Compound & Space group & Case & Functional & Remark & Minimum principal component of the elastic dipole tensor for q = 0 (positive = expansive) [eV] & Intermediate eigenvalue of the elastic dipole tensor in charge state 0 (positive for lattice expansion) [eV] & Elastic dipole tensor, max. principal value (q = 0, > 0 for expansion) [eV] \\
\hline
HfO2 & Pca21 & C on O's site next to C on O's site, in its lowest form at each charge & HSE06 hybrid DFT & not checked against measurements & -5.3 & 10.6 & 23.4 \\
4H-SiC & P63mc & P on C's site next to interstitial H, in its lowest form at each charge & DD-r2SCAN & not checked against measurements & 19.8 & 20.2 & 22.6 \\